First-principles data

crystal	system	method	remark	mean magnitude of the ¹¹⁵In quadrupolar coupling constant C_Q over 32 sites where that atom is In [MHz]	min. absolute ¹¹⁵In QCC (C_Q, 32 In sites) [MHz]	maximum magnitude of the ¹¹⁵In quadrupolar coupling constant C_Q over 32 In sites [MHz]	standard deviation (1σ) of the magnitude of the ¹¹⁵In quadrupolar coupling constant C_Q over 32 In sites [MHz]	site-averaged magnitude of C_Q for ¹¹⁵In coordinated to 3 O (8 sites) [MHz]	site-averaged magnitude of C_Q for ¹¹⁵In coordinated to 4 O (17 sites) [MHz]
a-In–Ga–Zn–O with cation ratio In:Ga:Zn = 5:1:3	metal with a share of the trapped electrons at interstitial H (charge -1; with two electrons trapped on metals)	HSE06 on r2SCAN geometries	such values missed their lab check, which had only other elements; a learned potential made the glass; most sites may ionize in a larger cell; some sites aren't minima in HSE06; most sites include a lasting rearrangement of the glass; most sites are probably less stable than at charge +1	250	77	453	88	333	225